Task: estimate the DFT-PBEsol result for the (110) surface of Fe4Ni5Al10 (space group I4/m) (no spin).
Answer: γ_surf 2.32 J/m^2

Q: What does DFT (r2SCAN) give for the (101̄1) facet of BeO (beryllium oxide) (space group No. 160) (remark: may be polar)?
A: The γ_surf is 1.94 J/m^2.

Task: estimate the DFT (r2SCAN) result for the (112̄0) facet of YRh₂ (space group No. 194).
Answer: γ_surf 1.89 J/m^2

Q: What does DFT (r2SCAN) give for the (212) facet of tulameenite (FePt₂Cu)?
A: The γ_surf is 2.01 J/m^2.